Calculated properties

- ScHfN [P-6m2]: DFT-HSE06 density of states within about 0.2 eV of the Fermi level 0.232 states/eV per atom
- rhombohedral Y$_2$In$_2$S [R-3m, No. 166]: WC density of states within about 0.2 eV of the Fermi level 0.633 states/eV per atom
- ThCr2Si2-type SrCo$_2$Si$_2$ [I4/mmm, No. 139], +1% biaxial strain in the (001) plane: SOGGA density of states within about 0.2 eV of the Fermi level 0.533 states/eV per atom, energy relative to the unstrained cell 2.184 meV/atom, mean in-plane stress, positive in tension 2.070 GPa
- WTa2V3C3 [P3m1]: r2SCAN+SOC density of states within about 0.2 eV of the Fermi level 0.415 states/eV per atom
- tetragonal ErGeS [P4/nmm, No. 129]: DFT-PBEsol density of states within about 0.2 eV of the Fermi level 1.738 states/eV per atom, spin polarisation near the Fermi level -74.03 %, largest spin moment on one atom 2.600 μB
- hexagonal YZr$_2$B$_6$ [P6/mmm, No. 191]: DFT-PBEsol density of states within about 0.2 eV of the Fermi level 0.171 states/eV per atom, shear modulus (Hill average) 216.9 GPa, Young's modulus (Hill average) 491.1 GPa, elastic constant C11 521.1 GPa, elastic constant C12 46.34 GPa, elastic constant C13 114.5 GPa
- orthorhombic Ag$_2$PtCu$_2$Al$_3$ [Cmm2, No. 35]: DFT-PBEsol density of states within about 0.2 eV of the Fermi level 0.300 states/eV per atom, shear modulus (Hill average) 35.11 GPa, Young's modulus (Hill average) 96.93 GPa, Poisson's ratio (Hill average) 0.381, longitudinal speed of sound in a polycrystal 4.530 km/s, transverse speed of sound in a polycrystal 1.989 km/s
- Sc3GeO [Pm-3m], on the lattice of Sc3SnO: DFT-HSE06 density of states within about 0.2 eV of the Fermi level 0.881 states/eV per atom
- orthorhombic MoIr$_5$ [Cmmm, No. 65], at 4 GPa: HSE12s density of states within about 0.2 eV of the Fermi level 0.480 states/eV per atom
- hexagonal Sr$_2$PtCuAs$_2$ [P-6m2, No. 187]: DFT-r2SCAN density of states within about 0.2 eV of the Fermi level 0.315 states/eV per atom, Drude plasma energy (mean over directions) 3.621 eV, Drude plasma energy (in the basal plane) 4.418 eV, Drude plasma energy (along c) 0.556 eV, resistivity times mean free path, ρλ (mean over directions) 27.40 10⁻¹⁶ Ω m², resistivity times mean free path, ρλ (in the basal plane) 18.88 10⁻¹⁶ Ω m²
- Sr4Pt [P2/m], on the lattice of Ba4Pt: DFT-HSE06 density of states within about 0.2 eV of the Fermi level 0.662 states/eV per atom
- rhombohedral Ni$_3$Si$_2$ [R-3m, No. 166]: r2SCAN+rVV10 density of states within about 0.2 eV of the Fermi level 0.524 states/eV per atom